{"compound": "clean (0001) surface of ruthenium", "system": "surface Ru atom (bonded to 9 Ru, and to 2 C of the adsorbate; 0.2 Å above the adsorbate-free surface's top heavy atom; one of 2 alike) beside intact adsorbed dicobalt hexacarbonyl tert-butylacetylene, coverage 0.63 per nm²", "method": "r2SCAN+rVV10", "remark": "partly dissociated, with a bond stretched by over 18%", "smallest bond length d(Ru–Ru) [Å]": 2.68, "upper end of the Ru–Ru bond-length range [Å]": 2.77, "shortest Ru–C bond length to the adsorbate [Å]": 2.12, "longest Ru–C(ads) bond length [Å]": 2.28}